DFT results

1. TiPdSn (space group P6₃mc): r2SCAN meta-GGA shear modulus 52 GPa, Young's modulus 136 GPa
2. CuCmO₂ (space group P6₃/mmc): r2SCAN+U shear modulus 28 GPa, Young's modulus 77 GPa
3. Cs₄CdGa₁₂Bi₆P₄ (space group I-43m): r2SCAN meta-GGA shear modulus 35 GPa, Young's modulus 84 GPa
4. TlBaYSi₃O₉ (space group P-1): r2SCAN meta-GGA shear modulus 42 GPa, Young's modulus 108 GPa
5. VW₄ (space group R-3m): r2SCAN meta-GGA shear modulus 135 GPa, Young's modulus 351 GPa
6. Ca₂Ta₂O₆F (space group Fd-3m): DFT (PBEsol) shear modulus 37 GPa, Young's modulus 104 GPa
7. CdV2O4 (space group I41/a): r2SCAN+U shear modulus 50 GPa, Young's modulus 136 GPa
8. Fe₂CoRh (space group P4/mmm): r2SCAN meta-GGA shear modulus 100 GPa, Young's modulus 258 GPa